Pt2Ge (P-3) / r²SCAN / energy of formation -0.37 eV/atom
lutetium aluminum carbide Lu2Al2C3 (R-3m, No. 166) / r²SCAN / energy of formation -0.55 eV/atom
Mg3Sb2As2O6F6 (Fmm2, No. 42) / r²SCAN+rVV10 / shear modulus 40 GPa / Young's modulus 102 GPa
Y2CoHfO6 (P21/c) / r²SCAN+U+rVV10 / net moment 0.00 μB/atom
calcium hafnium zirconium nitride CaHf2ZrN4 (R-3m, No. 166), (01-15)-oriented surface / r²SCAN / work function 2.15 eV
lutetium tungsten oxide Lu6WO12 (R-3, No. 148) / HSE06 / calculated least direct gap 4.41 eV / calculated band gap with spin-orbit coupling 4.23 eV
Nd3Cu4Ge4 (Immm) / r²SCAN (remark: 4f moments left out) / net moment 0.00 μB/atom
Ba3Ho2O5Cl2 (I4/mmm, No. 139) / r²SCAN / volume 20.1 Å³/atom